Crystal; Symmetry; System; Functional; Result
HfGe; Pnma; -; r2SCAN; density of states within about 0.4 eV of the Fermi level 0.264 states/eV per atom
Cs4OI2; I4/mmm; -; r2SCAN; lowest optical phonon at the zone centre (negative if imaginary) 29.83 cm⁻¹
Cd2Ir; Fm-3m; lattice fixed to that of IrIn2; N12-SX; "density of states within about 0.2 eV of the Fermi level 0.338 states/eV per atom; mean Fermi velocity 7.448 10⁵ m/s"
WV4; R-3m; -; LDA; calculated band gap 0.00 eV